AsPRb₂Zn₂ in P-6m2 | r2SCAN+rVV10 | theoretical band gap 0.8 eV